Computed values

Calculations on LaMgCu2 (space group P63/mmc, no. 194) (compare: mixture) with PBEsol against the same mixture relaxed again yield an E(compound) − E(competing-phase mixture) in PBEsol of 24 meV/atom. With r²SCAN, we obtain for Ag2HgGeSeS3 (space group Cm, no. 8) a r2SCAN electron-phonon coupling constant λ at a doping of 0.1 holes per atom of 0.46, a logarithmic average frequency of the Eliashberg function α²F(ω) from r2SCAN with 0.1 doped holes per atom of 7.4 meV, a Tc (anisotropic, r2SCAN, 0.1 holes/atom) of 0.6 K and a superconducting Tc at 0.1 holes/atom (r2SCAN) of 0.5 K. Calculations on Mg2SnSiP4 (space group I-4) with HSE06, with r²SCAN's spin-orbit correction yield a calculated photodiode Eg of 2.32 eV. Calculations on the (211) face of Hf4AlP (space group P4/mcc, no. 124) with r²SCAN yield a surface energy of 2.01 J/m2. Calculations on LiTaO2 (space group P63/mmc, no. 194) with r²SCAN yield a modulus of elasticity in shear of 118 GPa and a Young modulus of 290 GPa. With HSE06, we obtain for CaTi(BO3)2 (space group R-3, no. 148) a total magnetic moment per atom of 0.00 Bohr magnetons per atom. With r²SCANh, we obtain for langasite-type CTGS (remark: without LO-TO splitting) a highest phonon wavenumber at q = 0 (without LO–TO splitting) of 1010 1/cm. With Boltzmann equation in the hybrid HSE06, we obtain for Ba2Cu7(AsO4)6 (space group P-1, no. 2) a fractional contribution of the wave-like channel to κph at room temperature (BTE, HSE06 force constants) of 26.39 % and a HSE06 mean relative line width of the phonon modes at room temperature from the Peierls-Boltzmann equation of 2.90 %. Calculations on Ag2Cu2O3 (space group I41/amd, no. 141) with r²SCAN yield a ρ of 7.03 g/cm3, a formation energy with respect to competing phases of 8 meV/atom and an atomisation energy per atom of 3.66 eV/atom. Calculations on Au3SnP7 (space group P21/m, no. 11) (temperature: 300, mass of: P, mass: 137.0) with Boltzmann equation in the hybrid HSE06, with P's mass set to 137 yield an average phonon linewidth-to-frequency ratio at room temperature from the HSE06 Boltzmann transport equation with the mass of one element altered of 2.37 %, a relative coherence contribution to the lattice thermal conductivity at room temperature (BTE, HSE06, mass of one element modified) of 8.05 %, a four-phonon scattering fraction for heat-carrying phonons at room temperature (BTE, HSE06, one element's mass changed) of 8.3 % and a κL-weighted median phonon MFP at room temperature (HSE06 BTE, one element's atomic mass modified) of 61.1 nm. With phonons alone in PBEsol, with the spins held in order, at 300 K, we obtain for Co5Ga (space group C2/m) an electron MFP for e-ph scattering ℓe-ph(300 K) of 24.5 nm and a phonon contribution to the electrical resistivity at room temperature of 6.55 μΩ·cm. With r²SCAN+rVV10, we obtain for the (112) face of BaZn3Al2 (space group Cmcm, no. 63) a work function Φ of 3.28 eV. Calculations on Na2PdO2 (space group Immm, no. 71) with AMSET without the carriers' screening of phonons (r²SCAN's bands fitted to HSE06's, with spin-orbit coupling) yield a relative contribution of polar optical phonons to hole scattering in the pure crystal at 600 K of 96 %, an AMSET p-type PF_best/PF_worst at 600 K and the optimal doping for the best axis of 17.8, a peak thermoelectric power factor (PF) for holes along the most favorable axis calculated with AMSET at 600 K of 15.3 μW/(cm K²), a σ (p = 10¹⁹ cm⁻³, 600 K, AMSET) of 1 S/cm and a μh (p = 10¹⁹ cm⁻³, 600 K, AMSET) of 1 cm²/Vs. Calculations on CdZn2Se3 (space group Cc, no. 9) with a fit to the RPA's screening (on r²SCAN's bands) yield an inverse screening length of 1.20 Å⁻¹. Calculations on chalcopyrite zinc silicon phosphide (space group I-42d, no. 122) (temperature: 300) with HSE06 yield a lattice thermal conductivity along the most conductive direction at room temperature from the Boltzmann transport equation with HSE06 of 28.05 W/(m·K), a direction-averaged LTC in the isotopically pure limit at room temperature (phonon BTE at the HSE06 level) of 28.46 W/(m·K), a four-phonon scattering rate normalized to the total rate for heat-carrying phonons at room temperature (BTE at the HSE06 level) of 6.0 %, a Λ at κ_cum/κL = 0.5 (HSE06 phonon BTE, 300 K) of 519.6 nm, an aa component of the lattice thermal conductivity tensor at room temperature (phonon Boltzmann equation, DFT-HSE06) of 27.17 W/(m·K) and a b-axis lattice thermal conductivity at room temperature (HSE06, phonon BTE) of 27.17 W/(m·K). Calculations on InGaSeS2 (space group Cmc21, no. 36) with HSE06 yield a calculated lowest direct bandgap of 2.53 eV.